Calculated properties

| Formula | Case | Functional | Remark | Result |
|---|---|---|---|---|
| Si–Si bond cleavage in the SiGe cluster model SiH(GeH3)2-SiH3 by HF2⁻ in aqueous solution | extra explicit waters: 3, etchant: 1 M, mechanism: associative | ωB97M-V/SMD//B3LYP-D4 | this method missed its lab check | electronic energy of the pre-reaction complex with respect to the separated reactants -25.1 kJ/mol; E_elec rel. to isolated reactants (TS1, Si-F formation, 2 × H transfer) 16.0 kJ/mol; ΔEel (separated reactants → INT1 adduct) 1.0 kJ/mol; electronic energy of IM2 (bond cleaved, new group attached to the centre) with respect to the isolated reactants 54.3 kJ/mol; ΔE_elec of the third TS (2 H transfers) relative to the isolated reactants 67.9 kJ/mol; Eel(product complex) − Eel(separated reactants) -108.7 kJ/mol |
| aqueous cleavage of the Si-Si bond of SiH2(OH)-SiH2BH3⁻ (a cluster model of boron-doped silicon) by HF | extra explicit waters: 3, etchant: 1 M, mechanism: associative | ωB97M-V/SMD//B3LYP-D4 | this method missed its lab check | electronic energy of the pre-reaction complex with respect to the separated reactants -35.2 kJ/mol; E_elec rel. to isolated reactants (TS1, Si-F formation, 2 × H transfer) 11.6 kJ/mol; electronic energy of INT (adduct) relative to infinitely separated reactants 3.5 kJ/mol; electronic energy of the second transition state relative to the separated reactants (Si-Si breaks and H transfer) 82.6 kJ/mol; Eel(product complex) − Eel(separated reactants) -151.7 kJ/mol |
| aqueous GeH(SiH3)2-SiH3 + F⁻ reaction (Ge–Si cleavage, SiGe cluster model) | reactants plus 3 explicit H2O, etchant conc. 1 M, direct non-adduct route | ωB97M-V/SMD//B3LYP-D4 | this method missed its lab check | electronic energy of the pre-reaction complex with respect to the separated reactants -23.7 kJ/mol; electronic energy of the first transition state relative to the separated reactants (Ge-F forms, Ge-O forms and Ge-Si breaks) 114.0 kJ/mol; electronic energy of the intermediate (bond cleaved, new group on the center) relative to the separated reactants 105.9 kJ/mol; electronic energy of TS2 (H transfer) relative to the separated reactants 127.3 kJ/mol; Eel(product complex) − Eel(separated reactants) 7.6 kJ/mol |
| Ga–O bond-breaking reaction of the Ga2O3 model cluster Ga(OH)2(H2O)-OGa(OH)2(H2O) with HO2⁻ (O–O bond retained) in water | with 3 extra explicit water molecules and 1 M etchant, route where the new group first attaches to the metal | ωB97M-V/SMD//B3LYP-D4 | this method missed its lab check; includes the metal's uptake of water; the metal may hold too few waters; forms with a further bridge, which can be much lower, were left out | electronic energy of the pre-reaction complex with respect to the separated reactants -138.2 kJ/mol; electronic energy of the first transition state (Ga-O bond formation) relative to the separated reactants -97.5 kJ/mol; electronic energy change from the separated reactants to the first intermediate (metal bearing a new group other than water, bond still intact) -102.8 kJ/mol; electronic energy of TS2 (H transfer) relative to the separated reactants -99.5 kJ/mol; IM2 electronic energy vs. isolated reactants (non-water ligand added to metal, target bond unbroken) -111.6 kJ/mol; ΔE_elec of the third TS (2 H transfers) relative to the isolated reactants -91.6 kJ/mol |
| aqueous cleavage of the Si-O bond of SiF2-O in the ring SiF2O(SiH2O)4 (a cluster model of SiO2) by water (helped by H3PO4) | extra explicit waters: 3, etchant: 1 M, mechanism: associative | ωB97M-V/SMD//B3LYP-D4 | this method missed its lab check | electronic energy of the pre-reaction complex with respect to the separated reactants -43.1 kJ/mol; electronic energy of the first transition state (Si–O bond formation with hydrogen transfer) with respect to the isolated reactants -15.1 kJ/mol; ΔEel (separated reactants → INT1 adduct) -28.4 kJ/mol; electronic energy of TS2 (H transfer) relative to the separated reactants -17.9 kJ/mol; INT2 (adduct) electronic energy relative to infinitely separated reactants -21.2 kJ/mol; third-step (Si–O bond scission) transition-state electronic energy relative to the reactants at infinite separation -14.9 kJ/mol |
| aqueous oxidation of the Si-Si bond of Si(SiH3)(CH3)(OH)-SiH3 (a cluster model of silicon with carbon) by H2O2 | explicit solvation by 3 extra waters, 1 molar etchant, oxidation in more than one elementary step | ωB97M-V/SMD//B3LYP-D4 | this method missed its lab check | electronic energy of the pre-reaction complex with respect to the separated reactants -31.2 kJ/mol; E_elec rel. to isolated reactants (TS1, Si-O formation, 2 × H transfer) 46.7 kJ/mol; electronic energy of INT (adduct) relative to infinitely separated reactants 39.7 kJ/mol; electronic energy of the second transition state relative to the separated reactants (Si-O forms, Si-Si breaks, O-O breaks and 2 H transfers) 59.1 kJ/mol; Eel(product complex) − Eel(separated reactants) -578.1 kJ/mol |
| Si-Ge bond oxidation in SiGe (modeled as a SiH(GeH3)(SiH3)-GeH3 cluster) by peracetic acid (PAA) in aqueous solution | concerted oxidation with 3 additional explicit waters, etchant concentration 1 mol L⁻¹ | ωB97M-V/SMD//B3LYP-D4 | this method missed its lab check | electronic energy of the pre-reaction complex with respect to the separated reactants -31.7 kJ/mol; electronic energy of the transition state relative to the separated reactants (Si-O forms, Ge-O forms, Si-Ge breaks, O-O breaks and H transfer) 71.3 kJ/mol; Eel(product complex) − Eel(separated reactants) -453.6 kJ/mol |
| reaction of Si(OH)2F-OH with HF in water that breaks the Si-O bond | extra explicit waters: 3, etchant: 1 M, mechanism: associative | ωB97M-V/SMD//B3LYP-D4 | this method missed its lab check | electronic energy of the pre-reaction complex with respect to the separated reactants -37.6 kJ/mol; E_elec rel. to isolated reactants (TS1, Si-F formation, 2 × H transfer) -18.7 kJ/mol; ΔEel (separated reactants → INT1 adduct) -53.1 kJ/mol; electronic energy of TS2 (H transfer) relative to the separated reactants -38.5 kJ/mol; INT2 (adduct) electronic energy relative to infinitely separated reactants -52.3 kJ/mol; third-step (Si–O bond scission) transition-state electronic energy relative to the reactants at infinite separation -46.1 kJ/mol |
| aqueous cleavage of the Al-O bond of [Al(OH)3-OSi(OH)3]⁻ (a cluster model of a silicate of Al) by H2O2 (keeping its O-O bond) | with 3 extra explicit water molecules and 1 M etchant, route where the new group first attaches to the metal | ωB97M-V/SMD//B3LYP-D4 | this method missed its lab check; includes the metal's uptake of water; the metal may hold too few waters; forms with a further bridge, which can be much lower, were left out | electronic energy of the pre-reaction complex with respect to the separated reactants -71.6 kJ/mol; E_elec rel. to isolated reactants (TS1, Al-O formation, 3 × H transfer) 3.4 kJ/mol; electronic energy change from the separated reactants to the first intermediate (metal bearing a new group other than water, bond still intact) -63.7 kJ/mol; electronic energy of TS2 (2 H transfers) relative to the separated reactants 2.7 kJ/mol; IM2 electronic energy vs. isolated reactants (non-water ligand added to metal, target bond unbroken) -21.2 kJ/mol; third-step (Al–O bond scission) transition-state electronic energy relative to the reactants at infinite separation -16.2 kJ/mol |
| aqueous-phase Ge–Ge cleavage reaction of GeF3-GeH3 (a cluster model for Ge) with F⁻ | extra explicit waters: 3, etchant: 1 M, mechanism: associative | ωB97M-V/SMD//B3LYP-D4 | this method missed its lab check | electronic energy of the pre-reaction complex with respect to the separated reactants -25.0 kJ/mol; ΔEel (separated reactants → INT1 adduct) -81.0 kJ/mol; electronic energy of TS2 (Ge–O bond formation) relative to separated reactants -65.4 kJ/mol; INT2 (adduct) electronic energy relative to infinitely separated reactants -74.3 kJ/mol; electronic energy of the third transition state relative to the separated reactants (Ge-Ge breaks and H transfer) 69.4 kJ/mol; electronic energy of the third intermediate relative to the separated reactants (with the bond broken and a new group on the center) 62.7 kJ/mol |
| Sc–N bond cleavage in Sc(OH)2(H2O)-NHSc(OH)2(H2O) (a cluster model of ScN) by H3PO4 in aqueous solution | with 3 extra explicit water molecules and 1 M etchant, route where the new group first attaches to the metal | ωB97M-V/SMD//B3LYP-D4 | this method missed its lab check; includes the metal's uptake of water; the metal may hold too few waters; forms with a further bridge, which can be much lower, were left out | electronic energy of the pre-reaction complex with respect to the separated reactants -199.4 kJ/mol; electronic energy of the first transition state (Sc-O bond formation) relative to the separated reactants -191.6 kJ/mol; electronic energy change from the separated reactants to the first intermediate (metal bearing a new group other than water, bond still intact) -237.0 kJ/mol; electronic energy of TS2 (Sc–O bond formation) relative to separated reactants -199.2 kJ/mol; IM2 electronic energy vs. isolated reactants (non-water ligand added to metal, target bond unbroken) -242.1 kJ/mol; Eel(product complex) − Eel(separated reactants) -288.3 kJ/mol |
| Ge-Cl cleavage by H2O(l) in Ge(OH)3-Cl | pure water, 3 explicit water molecules added, via the associative pathway | ωB97M-V/SMD//B3LYP-D4 | this method missed its lab check | electronic energy of the pre-reaction complex with respect to the separated reactants -43.8 kJ/mol; electronic energy of the first transition state (Ge-O bond formation) relative to the separated reactants -29.1 kJ/mol; ΔEel (separated reactants → INT1 adduct) -44.5 kJ/mol; electronic energy of TS2 (H transfer) relative to the separated reactants -36.4 kJ/mol; INT2 (adduct) electronic energy relative to infinitely separated reactants -37.9 kJ/mol; third-step (Ge–Cl bond scission) transition-state electronic energy relative to the reactants at infinite separation -33.5 kJ/mol |
| aqueous oxidation of the Si-Si bond of Si(OH)-Si at a corner of a ten-atom cage cut from silicon and capped with H, as on a (111) face (a cluster model of silicon) by H2O2 | explicit solvation by 3 extra waters, 1 molar etchant, oxidation in more than one elementary step | ωB97M-V/SMD//B3LYP-D4 | this method missed its lab check | electronic energy of the pre-reaction complex with respect to the separated reactants -38.3 kJ/mol; electronic energy of the first transition state (Si–O bond formation with hydrogen transfer) with respect to the isolated reactants 24.6 kJ/mol; ΔEel (separated reactants → INT1 adduct) 22.3 kJ/mol; electronic energy of TS2 (H transfer) relative to the separated reactants 37.6 kJ/mol; INT2 (adduct) electronic energy relative to infinitely separated reactants 19.4 kJ/mol; electronic energy of the third transition state relative to the separated reactants (Si-O forms, Si-Si breaks, O-O breaks and 2 H transfers) 33.1 kJ/mol |
| the aqueous cleavage of the Si-O bond of Si(CH3)3-OSiH3 (a cluster model of a low-k organosilicate) by H2F3⁻ | 3 further explicit waters, etchant at 1 mol/L, direct path with no adduct | ωB97M-V/SMD//B3LYP-D4 | this method missed its lab check | electronic energy of the pre-reaction complex with respect to the separated reactants -28.6 kJ/mol; electronic energy of the transition state relative to the separated reactants (Si-F forms, Si-O breaks and 2 H transfers) 21.6 kJ/mol; Eel(product complex) − Eel(separated reactants) -39.2 kJ/mol |
| Si–O bond-breaking reaction of the SiO2 model cluster SiF3-OSiH3 with HO2⁻ (O–O bond retained) in water | extra explicit waters: 3, etchant: 1 M, mechanism: associative | ωB97M-V/SMD//B3LYP-D4 | this method missed its lab check | electronic energy of the pre-reaction complex with respect to the separated reactants -23.6 kJ/mol; ΔEel (separated reactants → INT1 adduct) -125.7 kJ/mol; electronic energy of TS2 (Si–O bond formation) relative to separated reactants -105.4 kJ/mol; INT2 (adduct) electronic energy relative to infinitely separated reactants -121.9 kJ/mol; ΔE_elec of the third TS (3 H transfers) relative to the isolated reactants -84.4 kJ/mol; electronic energy of the third intermediate (an adduct) with respect to the isolated reactants -123.2 kJ/mol |
| aqueous cleavage of the Sn-O bond of Sn(OH)3-OGa(OH)2(H2O) (a cluster model of an oxide of In, Ga, Zn or Sn, such as IGZO or ITO) by HF2⁻ | with 3 extra explicit water molecules and 1 M etchant, route where the new group first attaches to the metal | ωB97M-V/SMD//B3LYP-D4 | this method missed its lab check; includes the metal's uptake of water; the metal may hold too few waters; forms with a further bridge, which can be much lower, were left out | electronic energy of the pre-reaction complex with respect to the separated reactants -136.2 kJ/mol; electronic energy of the first transition state (Sn-F bond formation) relative to the separated reactants -105.1 kJ/mol; ΔEel of the intermediate vs. separated reactants (scissile bond intact, new non-aqua ligand on the metal) -171.7 kJ/mol; TS2 electronic energy (Sn-O bond breaks, vs. free reactants) -131.2 kJ/mol; Eel(product complex) − Eel(separated reactants) -181.0 kJ/mol |
| reaction Si(OH)2F-OSi(OH)3 + HF + CH3COOH (aq, Si-O cleavage, SiO2 cluster model) | explicit solvation by 3 extra waters, 1 molar etchant in preassociated form, associative channel | ωB97M-V/SMD//B3LYP-D4 | this method missed its lab check | electronic energy of the pre-reaction complex with respect to the separated reactants -66.3 kJ/mol; electronic energy of the first transition state (Si-F bond formation) relative to the separated reactants -49.5 kJ/mol; ΔEel (separated reactants → INT1 adduct) -67.5 kJ/mol; electronic energy of TS2 (2 H transfers) relative to the separated reactants -39.5 kJ/mol; INT2 (adduct) electronic energy relative to infinitely separated reactants -52.6 kJ/mol; third-step (Si–O bond scission) transition-state electronic energy relative to the reactants at infinite separation -45.6 kJ/mol |
| Si-O scission by H2F3⁻(aq) in Si(CH3)3-OSi(OH)3 (silylated oxide/low-k cluster model) | reactants plus 3 explicit H2O, etchant conc. 1 M, direct non-adduct route | ωB97M-V/SMD//B3LYP-D4 | this method missed its lab check | electronic energy of the pre-reaction complex with respect to the separated reactants -59.4 kJ/mol; electronic energy of the transition state relative to the separated reactants (Si-F forms, Si-O breaks and 2 H transfers) 7.5 kJ/mol; Eel(product complex) − Eel(separated reactants) -63.8 kJ/mol |
| Si–N bond cleavage in Si(OH)3-NHCH3 (a cluster model of SiCN) by H3PO4 in aqueous solution | extra explicit waters: 3, etchant: 1 M, mechanism: associative | ωB97M-V/SMD//B3LYP-D4 | this method missed its lab check | electronic energy of the pre-reaction complex with respect to the separated reactants -95.0 kJ/mol; electronic energy of the first transition state (Si-O bond formation) relative to the separated reactants -85.8 kJ/mol; electronic energy of INT (adduct) relative to infinitely separated reactants -123.7 kJ/mol; relative electronic energy of transition state 2 (Si-N scission and H transfer, separated reactants as zero) -81.5 kJ/mol; Eel(product complex) − Eel(separated reactants) -154.7 kJ/mol |
| the aqueous cleavage of the Ge-H bond of GeH(GeH3)2-H (a cluster model of germanium) by NH2O⁻ | 3 further explicit waters, etchant at 1 mol/L, direct path with no adduct | ωB97M-V/SMD//B3LYP-D4 | this method missed its lab check | electronic energy of the pre-reaction complex with respect to the separated reactants -25.9 kJ/mol; electronic energy of the transition state relative to the separated reactants (Ge-O forms, Ge-H breaks and 2 H transfers) 80.9 kJ/mol; Eel(product complex) − Eel(separated reactants) -8.7 kJ/mol |
| In–N bond cleavage in In(OH)2(H2O)-NH2 (a cluster model of InN) by HF in aqueous solution | with 3 extra explicit water molecules and 1 M etchant, route where the new group first attaches to the metal | ωB97M-V/SMD//B3LYP-D4 | this method missed its lab check; includes the metal's uptake of water; the metal may hold too few waters | electronic energy of the pre-reaction complex with respect to the separated reactants -99.2 kJ/mol; electronic energy of the first transition state (In-F bond formation) relative to the separated reactants -80.3 kJ/mol; ΔEel of the intermediate vs. separated reactants (scissile bond intact, new non-aqua ligand on the metal) -107.8 kJ/mol; TS2 electronic energy (In-N bond breaks, vs. free reactants) -57.9 kJ/mol; Eel(product complex) − Eel(separated reactants) -77.9 kJ/mol |
| the aqueous cleavage of the Si-N bond of Si(OSiH3)3-NHSiH3 (a cluster model of silicon oxynitride) by acid hydrolysis with H3O⁺ | 3 further explicit waters, etchant at 1 mol/L, associative path | ωB97M-V/SMD//B3LYP-D4 | this method missed its lab check | electronic energy of the pre-reaction complex with respect to the separated reactants -34.3 kJ/mol; electronic energy of the first transition state (Si-O bond formation) relative to the separated reactants -25.4 kJ/mol; electronic energy of INT (adduct) relative to infinitely separated reactants -42.8 kJ/mol; relative electronic energy of transition state 2 (Si-N scission and H transfer, separated reactants as zero) -20.3 kJ/mol; Eel(product complex) − Eel(separated reactants) -92.9 kJ/mol |
| aqueous Ge(SiH3)(OH)2-SiH3 + NH2O⁻ reaction (Ge–Si cleavage, SiGe cluster model) | extra explicit waters: 3, etchant: 1 M, mechanism: associative | ωB97M-V/SMD//B3LYP-D4 | this method missed its lab check | electronic energy of the pre-reaction complex with respect to the separated reactants -66.0 kJ/mol; electronic energy of the first transition state (Ge–O bond formation with hydrogen transfer) with respect to the isolated reactants -40.1 kJ/mol; ΔEel (separated reactants → INT1 adduct) -65.5 kJ/mol; TS2 electronic energy (Ge-Si bond breaks, vs. free reactants) 6.6 kJ/mol; electronic energy of IM2 (bond cleaved, new group attached to the centre) with respect to the isolated reactants 0.1 kJ/mol; electronic energy of the third transition state (hydrogen transfer) with respect to the separated reactants 22.2 kJ/mol |
| Si-Si bond cleavage in SiH2(OH)-SiH2F (a cluster model of silicon) by OH⁻ in aqueous solution | extra explicit waters: 3, etchant: 1 M, mechanism: associative | ωB97M-V/SMD//B3LYP-D4 | this method missed its lab check | electronic energy of the pre-reaction complex with respect to the separated reactants -80.0 kJ/mol; electronic energy of the first transition state (Si–O bond formation with hydrogen transfer) with respect to the isolated reactants -40.5 kJ/mol; ΔEel (separated reactants → INT1 adduct) -85.3 kJ/mol; ΔE‡_elec (separated reactants → TS2, Si–Si bond rupture) -64.6 kJ/mol; electronic energy of IM2 (bond cleaved, new group attached to the centre) with respect to the isolated reactants -88.5 kJ/mol; electronic energy of the third transition state (hydrogen transfer) with respect to the separated reactants -75.6 kJ/mol |
| the aqueous oxidation of the Si-Si bond of SiH2F-SiH3 (a cluster model of silicon) by peracetic acid | 3 further explicit waters, etchant at 1 mol/L, multistep oxidation | ωB97M-V/SMD//B3LYP-D4 | this method missed its lab check | electronic energy of the pre-reaction complex with respect to the separated reactants -29.6 kJ/mol; E_elec rel. to isolated reactants (TS1, Si-O formation, 2 × H transfer) -10.8 kJ/mol; electronic energy of INT (adduct) relative to infinitely separated reactants -15.4 kJ/mol; electronic energy of the second transition state relative to the separated reactants (Si-O forms, Si-Si breaks, O-O breaks and 2 H transfers) 23.7 kJ/mol; Eel(product complex) − Eel(separated reactants) -576.6 kJ/mol |
| cleavage of the P–O bond in PH(O)(OCH2CH3)-OCH2CH3 by aqueous OH⁻ | extra explicit waters: 3, etchant: 1 M, mechanism: associative | ωB97M-V/SMD//B3LYP-D4 | this method missed its lab check | electronic energy of the pre-reaction complex with respect to the separated reactants -34.8 kJ/mol; electronic energy of the first transition state (P-O bond formation) relative to the separated reactants -1.5 kJ/mol; electronic energy of INT (adduct) relative to infinitely separated reactants -34.3 kJ/mol; electronic energy of the second transition state (P–O bond breaking with 2 hydrogen transfers) with respect to the isolated reactants -19.4 kJ/mol; Eel(product complex) − Eel(separated reactants) -141.7 kJ/mol |
| aqueous oxidation of the Si-C bond of Si(OH)3-CH3 (a cluster model of a low-k organosilicate) by HO2⁻ | explicit solvation by 3 extra waters, 1 molar etchant, oxidation in more than one elementary step | ωB97M-V/SMD//B3LYP-D4 | this method missed its lab check | electronic energy of the pre-reaction complex with respect to the separated reactants -67.8 kJ/mol; electronic energy of the first transition state (Si-O bond formation) relative to the separated reactants -33.4 kJ/mol; electronic energy of INT (adduct) relative to infinitely separated reactants -45.7 kJ/mol; Eel(product complex) − Eel(separated reactants) -408.5 kJ/mol |
| aqueous cleavage of the Ge-O bond of Ge(GeH3)3-OGeH3 (a cluster model of germanium's native oxide) by water | +3 explicit H2O, pure H2O, direct, no adduct | ωB97M-V/SMD//B3LYP-D4 | this method missed its lab check | electronic energy of the pre-reaction complex with respect to the separated reactants -38.4 kJ/mol; electronic energy of the transition state relative to the separated reactants (Ge-O forms, Ge-O breaks and 4 H transfers) 59.9 kJ/mol; Eel(product complex) − Eel(separated reactants) -33.1 kJ/mol |
| Al–O bond cleavage in AlF2(H2O)-OAl(OH)2(H2O) (a cluster model of Al2O3) by H3PO4 in aqueous solution | with 3 extra explicit water molecules and 1 M etchant, route where the new group first attaches to the metal | ωB97M-V/SMD//B3LYP-D4 | this method missed its lab check; includes the metal's uptake of water; the metal may hold too few waters; forms with a further bridge, which can be much lower, were left out | electronic energy of the pre-reaction complex with respect to the separated reactants -93.0 kJ/mol; electronic energy of the first transition state (Al-O bond formation) relative to the separated reactants -80.5 kJ/mol; ΔEel of the intermediate vs. separated reactants (scissile bond intact, new non-aqua ligand on the metal) -126.9 kJ/mol; TS2 electronic energy (Al-O bond breaks, vs. free reactants) -88.5 kJ/mol; Eel(product complex) − Eel(separated reactants) -102.9 kJ/mol |
| aqueous oxidation of the Si-H bond of SiH(SiH3)2-H (a cluster model of silicon) by H2O2 with F⁻ | nonconcerted oxidation, 3 additional explicit H₂O, 1 M preformed etchant complex | ωB97M-V/SMD//B3LYP-D4 | this method missed its lab check | electronic energy of the pre-reaction complex with respect to the separated reactants -19.3 kJ/mol; electronic energy of the first transition state (Si-F bond formation) relative to the separated reactants 16.4 kJ/mol; electronic energy of INT (adduct) relative to infinitely separated reactants 6.1 kJ/mol; electronic energy of the second transition state relative to the separated reactants (H-O forms, Si-H breaks, O-O breaks and H transfer) 87.9 kJ/mol; Eel(product complex) − Eel(separated reactants) -442.9 kJ/mol |
| the aqueous cleavage of the B-O bond of [B(OH)F2-OSiH3]⁻ (a cluster model of borosilicate glass) by water | 3 further explicit waters, in pure water, dissociative path | ωB97M-V/SMD//B3LYP-D4 | this method missed its lab check | electronic energy of the pre-reaction complex with respect to the separated reactants -36.6 kJ/mol; electronic energy of the intermediate relative to the separated reactants (with the bond broken and nothing in its place) 51.7 kJ/mol; Eel(product complex) − Eel(separated reactants) -23.0 kJ/mol |
| the aqueous cleavage of the Si-N bond of Si(NH2)3-NH2 (a cluster model of silicon nitride) by OH⁻ | 3 further explicit waters, etchant at 1 mol/L, associative path | ωB97M-V/SMD//B3LYP-D4 | this method missed its lab check | electronic energy of the pre-reaction complex with respect to the separated reactants -35.3 kJ/mol; electronic energy of the first transition state (Si-O bond formation) relative to the separated reactants -1.3 kJ/mol; ΔEel (separated reactants → INT1 adduct) -38.1 kJ/mol; electronic energy of TS2 (H transfer) relative to the separated reactants -29.9 kJ/mol; INT2 (adduct) electronic energy relative to infinitely separated reactants -54.4 kJ/mol; electronic energy of TS3 (Si–N bond cleavage and H transfer) relative to separated reactants -52.5 kJ/mol |